Computed values

r²SCAN ΔSCF on HSE06 geometries predicts that an O atom (bonded to 2 Si at 1.65 to 1.66 Å with an angle of 145°; 1.7 Å from the defect's centre; 0.1 Å into the Si from the Si/SiO2 interface at the channel's upper face) at a Si dangling bond (backed by two Si and one O) (charge 0; spin moment 1 μB; 0.6 Å into the Si from the Si/SiO2 interface at the channel's upper face) in a stack of Hf$_{0.5}$Zr$_{0.5}$O$_2$/SiO$_2$ bilayer on (001) silicon (remark: atoms' shifts narrowly missed their lab check; one small model of the interface; the mean of any spin-split line) has an O 1s binding energy shift with respect to the same atom without the defect of -0.12 eV. r²SCAN ΔSCF predicts that an O atom (neighbours Zn at 1.97 Å (which has 5 O), Zn at 1.98 Å (4 O), Zn at 2.02 Å (5 O), In at 2.21 Å (6 O)) in amorphous In-Zn oxide (In:Zn = 1:3) (defect-free, quenched sample 1) (remark: not checked against measurements; a learned potential made the glass) has a core-electron binding energy shift ΔCEBE of O 1s from the O mean in the defect-free film of -0.32 eV. r²SCAN ΔSCF on HSE06 geometries gives an O atom (bonded to 3 Al at 1.77 to 1.87 Å; 4.3 Å from the defect's centre; 4.6 Å into the amorphous Al2O3 from the interface) at an O vacancy (charge 0; 0.4 Å into the amorphous Al2O3 from the interface) in a stack of amorphous Al$_2$O$_3$ film on amorphous InGaZnO$_4$ (remark: atoms' shifts narrowly missed their lab check; one small model of the interface; includes a wider rearrangement of the stack; the band offset between the layers probably has the wrong sign) an O 1s BE shift (reference: mean peak position inside the amorphous InGaZnO$_4$, defect absent) of -0.22 eV. HSE06 ΔSCF on r²SCAN geometries gives an O atom (neighbours Ga at 1.84 Å (which has 4 O), Zn at 1.97 Å (4 O), In at 2.08 Å (3 O); 2.93 Å from the defect) at an O vacancy holding one H (charge -1; as H on metal; the missing O was bonded to 1 In and 3 Zn; nearest metals In at 1.6 Å, In at 1.8 Å, Zn at 2.0 Å, Zn at 3.6 Å and In at 3.9 Å) in amorphous InGaZnO4 (cooled at 270 K/ps) (remark: not checked against measurements; a learned potential made the glass; metals trap two of the electrons, and in HSE06 such forms are almost never as stable as charge +1; includes a lasting rearrangement of the glass; without the cell's charged background, about 0.2 eV higher per unit of positive charge) a core-electron binding energy shift ΔCEBE of O 1s from the O mean in the defect-free film of 0.64 eV. LAK ΔSCF on r²SCAN geometries gives an O atom (neighbours Zn at 1.94 Å (which has 4 O), Zn at 1.95 Å (4 O), In at 2.02 Å (3 O); 2.99 Å from the defect) at an O vacancy holding one H (charge -1; as H on metal; the missing O was bonded to 3 In and 1 Ga; nearest metals In at 2.2 Å, In at 2.2 Å, Ga at 2.6 Å, In at 2.9 Å and In at 3.0 Å) in amorphous In-Ga-Zn oxide (In:Ga:Zn = 4:1:1) (remark: not checked against measurements; a learned potential made the glass; metals trap two of the electrons, and in HSE06 such forms are almost never as stable as charge +1; includes a lasting rearrangement of the glass; without the cell's charged background, about 0.2 eV higher per unit of positive charge) a core-electron binding energy shift ΔCEBE of O 1s from the O mean in the defect-free film of -0.50 eV. r²SCAN ΔSCF on HSE06 geometries gives an O atom (bonded to 2 Si at 1.62 Å with an angle of 147°; 3.3 Å from the defect's centre; 2.5 Å into the amorphous SiO2 from the Si/SiO2 interface at the channel's upper face) at a Si dangling bond (backed by two Si and one O) with added OH (charge 0; 0.2 Å into the amorphous SiO2 from the Si/SiO2 interface at the channel's upper face) in a stack of HfO$_2$/SiO$_2$ bilayer on (001) silicon (remark: atoms' shifts narrowly missed their lab check; one small model of the interface) an O 1s binding energy shift with respect to the same atom without the defect of 0.15 eV. r²SCAN ΔSCF predicts that a vacant Ga site (Va$_\text{Ga}$) in beta-Ga$_2$O$_3$ (C2/m) (charge -3, on the Ga site with 4 O at 1.84 to 1.87 Å, atom: O with 3 Ga at 1.89 to 1.94 Å, 2.0 Å from the defect) (remark: such values missed their lab check) has a ΔE$_B$(O 1s) relative to the same site in the perfect lattice of -2.16 eV, an O 1s core-level binding energy shift relative to the average over O sites in the perfect crystal of -2.06 eV, an initial-state contribution to the O 1s core-level shift relative to the same site in the perfect crystal of -2.25 eV and a ΔE$_B$(O 1s) due to final-state effects (vs. the same site in the pristine host) of 0.09 eV. r²SCAN ΔSCF gives an O atom (of a hydroxyl; neighbours Zn at 1.90 Å (which has 4 O), In at 2.10 Å (6 O); H at 1.011 Å; 1.01 Å from the defect) at interstitial H (charge -1; as a hydroxyl; nearest metals Zn at 2.3 Å, Zn at 2.4 Å, In at 2.5 Å, In at 2.7 Å and In at 3.3 Å) in non-crystalline In–Ga–Zn oxide with [In]:[Ga]:[Zn] = 2:1:2 (remark: a learned potential made the glass; metals trap two of the electrons, and in HSE06 such forms are almost never as stable as charge +1; includes a lasting rearrangement of the glass; without the cell's charged background, about 0.2 eV higher per unit of positive charge) a core-electron binding energy shift ΔCEBE of O 1s from the O mean in the defect-free film of 0.34 eV. PBEsol ΔSCF on HSE06 geometries gives an O atom (bonded to 1 In at 2.08 Å and 2 Hf at 2.08 to 2.21 Å; 1.0 Å into the amorphous HfO2 from the interface) in a stack of amorphous HfO$_2$ film on amorphous InGaZn$_4$O$_7$ (remark: atoms' shifts narrowly missed their lab check; one small model of the interface; includes this model's interface dipole) an O 1s BE shift (reference: mean peak position inside the amorphous InGaZn$_4$O$_7$ film) of -0.73 eV, an initial-state O 1s CLS (vs. a-InGaZn$_4$O$_7$ interior average) of -0.90 eV and an O 1s binding-energy shift due to final-state effects (reference: average line inside the amorphous InGaZn$_4$O$_7$ film) of 0.17 eV. LAK ΔSCF on r²SCAN geometries gives an O atom (of a hydroxyl; neighbours Zn at 2.12 Å (which has 5 O), In at 2.24 Å (6 O), In at 2.31 Å (6 O); H at 0.996 Å; 1.0 Å from the defect) at interstitial H (charge -1; as a hydroxyl; nearest metals In at 2.3 Å, In at 2.5 Å, Zn at 2.5 Å, In at 2.6 Å and In at 2.8 Å) in non-crystalline In–Ga–Zn oxide with [In]:[Ga]:[Zn] = 4:2:3 (remark: a learned potential made the glass; metals trap two of the electrons, and in HSE06 such forms are almost never as stable as charge +1; without the cell's charged background, about 0.2 eV higher per unit of positive charge) a core-electron binding energy shift ΔCEBE of O 1s from the O mean in the defect-free film of 1.14 eV. r²SCAN ΔSCF on r²SCAN+rVV10 geometries predicts that an O atom (in C8H10O2Ru; bonded to C, and to 2 W of the surface) of the adsorbed product of the step Ru(dmbd)(CO)3 → Ru(dmbd)(CO)2* + CO* (dmbd = 2,3-dimethylbutadiene) on pristine tungsten (110) substrate (surface coverage 0.88 nm⁻²) (remark: not checked against measurements; the product may have lower forms) has an O 1s binding energy shift vs. C-bonded O in gaseous Ru(dmbd)(CO)$_3$ after adding the work function of the surface without the adsorbate of -2.82 eV, an initial-state part of the O 1s shift (relative to O bonded to C in gaseous Ru(dmbd)(CO)3, after adding the adsorbate-free surface's work function) of 0.19 eV and a final-state (screening) part of the O 1s shift (relative to O bonded to C in gaseous Ru(dmbd)(CO)3, after adding the adsorbate-free surface's work function) of -3.01 eV. PBEsol ΔSCF on r²SCAN+rVV10 geometries gives an O atom (in C5H8O2; bonded to C, and to Si of the surface; accepting an H bond from O) of reacted acetylacetone (enol) (turned into C6H11O2 (with CH3 from the slab, on Si)) on α-cristobalite SiO2(101) with 4.9 Si-CH3 per nm² (coverage 0.61 per nm²) (remark: not checked against measurements; other products may be lower) an O 1s binding energy minus that of O bonded to C in gaseous acetylacetone of -0.47 eV.